r²SCAN predicts that the (111) surface of Mo (Im-3m) (8.1 Å film) has a near-Fermi-level density of states (DOS, window half-width ≈ 0.2 eV) of 0.682 states/eV per atom. GGA-PBEsol gives SrInAl2Sb(11-20) (P3m1) (film thickness 9.0 Å) (remark: doubtful) a near-Fermi-level density of states (DOS, window half-width ≈ 0.2 eV) of 0.314 states/eV per atom. DFT-LDA predicts that a freestanding sheet of 3R-tantalum diselenide (2 monolayers) has a near-Fermi-level density of states (DOS, window half-width ≈ 0.2 eV) of 0.772 states/eV per atom. GGA-PBE gives B20 AuBe a near-Fermi-level density of states (DOS, window half-width ≈ 0.2 eV) of 0.261 states/eV per atom. r²SCAN predicts that CaEu (P-6m2) (remark: doubtful) has a near-Fermi-level density of states (DOS, window half-width ≈ 0.2 eV) of 0.936 states/eV per atom and a spin polarization near E_F of 30.28 %. DFT-LDA predicts that MoAl12(001) (Im-3) (film thickness 3.8 Å) has a near-Fermi-level density of states (DOS, window half-width ≈ 0.2 eV) of 0.713 states/eV per atom. GGA-PBE predicts that TaVN2(11-20) (P-6m2) (film thickness 7.2 Å) has a near-Fermi-level density of states (DOS, window half-width ≈ 0.2 eV) of 0.681 states/eV per atom. GGA-PBEsol gives VW2Si6(110) (Immm) (film thickness 8.8 Å) a near-Fermi-level density of states (DOS, window half-width ≈ 0.2 eV) of 0.556 states/eV per atom. DFT-LDA gives HfZrSe2Te2 (P2/m) a near-Fermi-level density of states (DOS, window half-width ≈ 0.2 eV) of 0.177 states/eV per atom. GGA-PBE predicts that TiCoCu2(110) (Pmmm) (film thickness 6.5 Å) (remark: doubtful) has a near-Fermi-level density of states (DOS, window half-width ≈ 0.2 eV) of 0.954 states/eV per atom and a maximum spin magnetic moment on a single atom of 0.863 μ_B. DFT-LDA gives θ-tantalum nitride(11-20) (P-6m2) (film thickness 7.3 Å) a near-Fermi-level density of states (DOS, window half-width ≈ 0.2 eV) of 0.523 states/eV per atom. GGA-PBEsol predicts that a (001) film of PdSi (about 12 Å thick, with Al for the outermost Si) has a near-Fermi-level density of states (DOS, window half-width ≈ 0.2 eV) of 0.279 states/eV per atom. PBE+SOC predicts that a (110) film of Cs (about 8 Å thick, with Ba for the outermost Cs) has a near-Fermi-level density of states (DOS, window half-width ≈ 0.2 eV) of 1.045 states/eV per atom. GGA-PBEsol gives In2NSb(11-20) (R3m) (film thickness 5.8 Å) a near-Fermi-level density of states (DOS, window half-width ≈ 0.2 eV) of 0.223 states/eV per atom. r²SCAN predicts that ordered Hf0.2Ti0.8N (I4/m) has a near-Fermi-level density of states (DOS, window half-width ≈ 0.2 eV) of 0.422 states/eV per atom. r²SCAN gives the (010) surface of Zr2Ti2NbN5 (Immm) (4.4 Å film) a near-Fermi-level density of states (DOS, window half-width ≈ 0.2 eV) of 0.570 states/eV per atom. GGA-PBE predicts that Ca3Cu2O4Cl2(101) (I4/mmm) (film thickness 11.4 Å) has a near-Fermi-level density of states (DOS, window half-width ≈ 0.2 eV) of 0.210 states/eV per atom. GGA-PBE gives the (111) surface of Pd (Fm-3m) (11.4 Å film) a near-Fermi-level density of states (DOS, window half-width ≈ 0.2 eV) of 2.335 states/eV per atom. DFT-LDA predicts that TaSnSe4 (P2/m) has a near-Fermi-level density of states (DOS, window half-width ≈ 0.2 eV) of 0.439 states/eV per atom. RPBE gives a thin film exposing the (100) face of ordered PtGe0.5Si0.5 (~8 Å thick ({110} of the parent tetragonal lattice), outermost Ge replaced by Ta) a near-Fermi-level density of states (DOS, window half-width ≈ 0.2 eV) of 0.425 states/eV per atom. BLYP gives CoNiSi4(101) (P4/mmm) (film thickness 6.2 Å) (remark: doubtful) a near-Fermi-level density of states (DOS, window half-width ≈ 0.2 eV) of 0.228 states/eV per atom. GGA-PBEsol gives MnP-type nickel monosilicide(100) (Pnma) (film thickness 10.2 Å) a near-Fermi-level density of states (DOS, window half-width ≈ 0.2 eV) of 0.433 states/eV per atom. DFT-LDA gives TaNiAl2(100) (I-4m2) (film thickness 3.8 Å) (remark: doubtful) a near-Fermi-level density of states (DOS, window half-width ≈ 0.2 eV) of 0.539 states/eV per atom. GGA-PBE gives Zr2CN (R-3m) a near-Fermi-level density of states (DOS, window half-width ≈ 0.2 eV) of 0.258 states/eV per atom and a Fermi velocity averaged over the Fermi surface of 8.029 10⁵ m/s.